{"compound": "SiH₃SiHSiH₃ adsorbed on Co/Si-terminated CoSi(100) precovered with 1.9 (EtCp) per nm²", "system": "1.56 nm² cell", "method": "optB88-vdW//rev-vdW-DF2", "remark": "the same calculation in rev-vdW-DF2 missed its lab check on clean surfaces", "formation energy (reference species: SiH₄(g), H₂(g)) [eV]": -2.55}
{"compound": "O vacancy near the interface of HfO₂/SiO₂ on the Si(110) substrate", "system": "0.2 Å into the amorphous SiO2 from interface 1, the upper (110) face of Si against SiO2, at a site bonded to 2 Si, Fermi level at the VBM of Si, against O2 molecules", "method": "DFT-r2SCAN", "remark": "one site in one model; not checked against measurements", "defect formation energy E_f for q = +1 [eV]": 7.15, "defect formation energy E_f for q = 0 [eV]": 4.45, "defect formation energy E_f for q = -1 [eV]": 7.15}
{"compound": "H_i close to the Si(001)–Si₄O₅N₂ boundary", "system": "1.3 Å into the Si from interface 1, bonded to 1 N at charge +1, bonded to 1 Si at charge -1, Fermi level at the VBM of Si, against H2 molecules", "method": "HISS", "remark": "one site in one model; its rebonding leaves an atom further out short of a bond; not checked against measurements", "defect formation energy E_f for q = 0 [eV]": 1.21}
{"compound": "CCHCC adsorbed on Al/Cu-terminated θ-CuAl2(101)", "method": "r2SCAN+rVV10//rev-vdW-DF2", "remark": "the same calculation in rev-vdW-DF2 missed its lab check", "formation energy (reference species: CH₄(g), H₂(g)) [eV]": 7.86}